DFT results

triclinic C14H13BrHgI2N4 [P-1] was studied in r2SCAN+rVV10, where its hull distance equals 257 meV/atom, its atomization energy per atom equals 4.68 eV/atom, its calculated density equals 2.86 g cm⁻³ and its formation energy per atom including spin-orbit coupling equals -0.033 eV/atom. KAu3SeS [P3m1] was studied in r2SCAN+rVV10, where its in-plane electron effective mass m*_ab equals 0.34 m0 and its electron effective mass m_e* along the c direction equals 0.99 m0. tetragonal ZnNi14Ti [P4/mmm] was studied in DFT (r2SCAN), where its mean atoms-in-molecules (AIM) basin volume for Ti equals 8.8 Å3, its mean atoms-in-molecules (AIM) basin volume for Ni equals 11.1 Å3 and its mean atoms-in-molecules (AIM) basin volume for Zn equals 10.4 Å3. cubic CaSe2 [Pa-3] was studied in r2SCAN+rVV10, where its V/N equals 27.9 A^3/atom. Within DFT (r2SCAN), monoclinic Ta2LaO5N [P21] is found to have a shear elastic modulus of 90.7 GPa, an elastic modulus of 233 GPa, a Poisson's ratio (μ) of 0.28, a calculated density of 8.37 g cm⁻³, a B of 176 GPa and a universal anisotropic index of 0.35. RbVBr3 [P63cm] was studied in r2SCAN+U+rVV10, where its mean-field critical temperature equals 383 K and its Curie–Weiss temperature equals -402 K. Within r2SCAN+rVV10, monoclinic ordered Cs0.5Rb0.5SeH [Pm] is found to have a CBM effective mass of 0.38 m0. Within DFT (r2SCAN), tetragonal AuCuMnCr [I-4m2] is found to have a position of the reflectivity dip of 550 nm and a R at the reflectance dip of 50 %. tetragonal In3AgPt12 [P4/mmm] was studied in DFT (r2SCAN), where its V/N equals 16.1 A^3/atom. Within DFT (r2SCAN), orthorhombic RhCuGeS4 [Imma] is found to have a splitting of the top two valence bands of 0.02 eV. orthorhombic IrMoTi3 [Cmcm] was studied in DFT (r2SCAN), where its minimum Ti–Ir interatomic distance equals 2.64 Å and its minimum Ti–Mo interatomic distance equals 2.64 Å. orthorhombic CuSr2S3 [Immm] was studied in DFT (r2SCAN), where its 4d-projected local density of states at the Fermi level per eV per strontium atom equals 0.016, its 3d-projected local density of states at the Fermi level per eV per copper atom equals 0.20 and its 3p-projected local density of states at the Fermi level per eV per sulfur atom equals 0.13.